- amorphous SiO2 with 4.1 OH/nm², reaction O-H* + Hf(MeCp)2Me(OMe) → O-Hf(MeCp)2Me* + MeOH (Hf(MeCp)2Me(OMe) = methoxo(methyl)bis(methylcyclopentadienyl)hafnium) at a full inhibitor layer of butylphosphonic acid (bound by BuPO3H2 + OH* → PC4H10O3* + H2O; 3.4 per nm²), 1.45 nm² periodic slab, gas held at 10 Pa: transition-state theory on optB88-vdW//r2SCAN+rVV10 (remark: not checked against measurements; a higher saddle may lie on the way; a spectator ligand has slipped on or left its metal; an unconfirmed saddle; one patch of a glass that a learned potential made; the separated products may be too high; the slab has a lower form; with estimated vibrations) log10(net TOF / s⁻¹) at 150 °C, without competing reactions -30.0, log10(net TOF / s⁻¹) at 250 °C, without competing reactions -25.2, log10(net TOF / s⁻¹) at 350 °C, without competing reactions -21.9
- 3C-SiC (F-43m) with Bi on 6.25% of the C sites (3.0×10²¹ cm⁻³), periodic array of neutral dopants, at the undoped r2SCAN lattice, no spin-orbit coupling: LAK on r2SCAN geometries (remark: not checked against measurements) EF − EC (rigid-band approximation, undoped host at the same electron concentration) 0.940 eV, N(EF) of the undoped host with rigid bands filled to the same electron concentration 5.6e+21 per eV per cm³
- Si, point defect Au_Si, charge -1, atom: Si with 3 Si at 2.31 to 2.35 Å and 1 Au at 2.38 Å, 2.4 Å from the defect: HSE06 ΔSCF on r2SCAN geometries (remark: such values missed their lab check; the ground state's spin is unsure; one k-point can split like atoms by about 0.3 eV; the frozen core may make Si's shifts 10 to 20% too large) change in silicon 2p binding energy from its perfect-crystal value -0.83 eV
- gas-phase reaction MoOF4 + Si(OH)(OSiH3)3 → MoO(OSi(OSiH3)3)F3 + HF, second reactant: a molecular model of a lone silanol; surface modeled: silica: r2SCAN-D4//ωB97X-D3(BJ) (remark: not checked against measurements; the new group bends back onto the metal, which a surface may not allow) reaction enthalpy ΔHr (298 K) -5.3 kJ/mol
- splitting of CH3C(C)OH* into co-products CH3CC* and OH* on the (0001) face of ruthenium: harmonic transition-state theory on r2SCAN+rVV10//rev-vdW-DF2 (remark: the same calculation in rev-vdW-DF2 missed its lab check on barriers) log10(k1/s⁻¹), forward step, T = 200 °C 7.1, log10(k1/s⁻¹), forward step, T = 300 °C 8.1, log10(k1/s⁻¹), forward step, T = 400 °C 8.8, lg(k_rev/s⁻¹) at 300 °C, site-normalised, unit coverages 2.0
- ZrSi2 (Cmcm), (111) surface, outer planes as cut: Si/Si2/Si/Zr at depths of 0.0/0.8/1.6/1.7 Å, axes: 3.7 × 14.8 × 3.7 Å: r2SCAN+rVV10//rev-vdW-DF2 (remark: not checked against measurements) surface energy σ (at mid-range chemical potentials) 2.27 J m⁻²
- native-oxide model for ruthenium consisting of a disordered RuO2 layer on Ru(0001) with 3.8 OH per square nanometre, reaction Ru(tmm)(CO)3 → Ru(tmm)(CO)2* + CO (Ru(tmm)(CO)3 = tricarbonyl(trimethylenemethane)ruthenium) at a full inhibitor layer of aniline (bound by aniline + OH* → C6H6N* + H2O; 3.8 per nm²), 1.57 nm² periodic slab, gas held at 10 Pa: transition-state theory on rev-vdW-DF2//r2SCAN+rVV10 (remark: not checked against measurements; from a constrained structure, not a true saddle; its electronic state is in doubt; one patch of a glass that a learned potential made; with estimated vibrations) decadic logarithm of the rate coefficient in s⁻¹ for reaction out of the adsorbed state at 250 °C -28.1
- gas-phase dissociative electron attachment e⁻ + AlMe(NH3) → Al(NH3)⁻ (as loosely held pieces) + CH3: ωB97M-V//ωB97X-D3(BJ) (remark: not checked against measurements) thermochemical onset at 0 K 3.01 eV
- gaseous CrCl⁻, septet, anion of: chromium monochloride: ωB97X-D3(BJ) (remark: a ground state's spin is unsure) Hirshfeld partial charge on chromium -0.44 e, Hirshfeld partial charge on chlorine -0.56 e, Hirshfeld spin population ρ_spin(Cr) 5.89, Hirshfeld spin population ρ_spin(Cl) 0.10
- gas-phase reaction SnMe3Et → SnHMe3 + C2H4: transition-state theory on ωB97M-V//PBE0-D3(BJ) (remark: not checked against measurements) common logarithm of the unimolecular rate coefficient in the high-pressure limit (s⁻¹), 200 °C -23.9, common logarithm of the unimolecular rate coefficient in the high-pressure limit (s⁻¹), 300 °C -17.4, common logarithm of the unimolecular rate coefficient in the high-pressure limit (s⁻¹), 400 °C -12.8
- H-terminated Si0.5Ge0.5(100)-(2×1) (one H per dimer atom), C atom (in C9H24HfN3; bonded to 2 H, N and C; one of 3 alike) of the adsorbed product of the step Si-H* + Hf(NEtMe)4 → Si-Hf(NEtMe)3* + HNEtMe, surface coverage 0.82 nm⁻²: r2SCAN ΔSCF on r2SCAN+rVV10 geometries (remark: not checked against measurements; one random arrangement of the alloy; the product may have lower forms) C 1s chemical shift referenced to the carbon atom bonded to 2 H, N and C in the free tetrakis(ethylmethylamido)hafnium molecule 0.01 eV, initial-state part of the C 1s shift (relative to C bonded to 2 H, N and C in gaseous Hf(NEtMe)4) 1.00 eV, final-state (screening) part of the C 1s shift (relative to C bonded to 2 H, N and C in gaseous Hf(NEtMe)4) -0.99 eV
- reaction in which HO2⁻ in water oxidizes the silicon–silicon bond of the Si model cluster SiH2(OH)-SiF3, reactants plus 3 explicit H2O, etchant conc. 1 M, multistep oxidative route: DLPNO-CCSD(T)/CBS//B3LYP-D4 plus ωB97M-V/SMD solvation (remark: this method missed its lab check) reactant-complex free energy at 25 °C, referenced to the free reactants -21.4 kJ/mol, Gibbs activation energy ΔG‡ of TS1 measured from the separate reactants (3 H transfers with formation of the Si-O bond, 25 °C) 6.2 kJ/mol, Gibbs energy change on forming the intermediate (bond not yet broken) from the isolated reactants at 25 °C -58.1 kJ/mol, ΔG(isolated reactants → TS2) at 25 °C (Si-O formation, Si-Si and O-O cleavage and 3 H transfers in TS2) -34.3 kJ/mol, ΔGPC relative to isolated reactants (T = 25 °C) -655.3 kJ/mol
- bare Mo(110) surface, bis(tert-butylimido)bis(dimethylamido)molybdenum adsorbed on a full inhibitor layer of butanal (bound by butanal → C4H7O* + ½ H2; 5.9 per nm²), 1.54 nm² periodic slab, gas held at 10 Pa: transition-state theory on rev-vdW-DF2//r2SCAN+rVV10 (remark: not checked against measurements; with estimated vibrations) log₁₀ of the equilibrium fractional surface coverage of the undissociated molecule at 250 °C, reactions excluded -10.8
- the aqueous cleavage of the Hf-O bond of Hf(OH)2F-OHf(OH)3 (a cluster model of HfO2) by H3PO4, 3 further explicit waters, etchant at 1 mol/L, a path on which the metal first binds the new group: B3LYP-D4/C-PCM (remark: this method missed its lab check; the metal has fewer neighbors than in many solids, so may react far more easily than its film; the metal may hold too few waters; ωB97M-V's barriers on metals are below measured ones; forms with a further bridge, which can be much lower, were left out) Gibbs free energy increase at 25 °C between the two points that define the ωB97M-V barrier 54.2 kJ/mol
- IF4 + F⁻ channel of DEA to gaseous IF5: B2GP-PLYP-D3(BJ)//ωB97X-D3(BJ) (remark: not checked against measurements) thermochemical onset at 0 K 0.32 eV
- gaseous CuCp(NH3), name: ammine(cyclopentadienyl)copper: ωB97M-V//ωB97X-D3(BJ) C 2p contribution to the orbital from which the electron is removed in vertical ionisation 73 %, Cu 3d contribution to the orbital from which the electron is removed in vertical ionisation 25 %, root-mean-square (RMS) radius of the orbital from which the electron is removed in vertical ionization 1.8 Å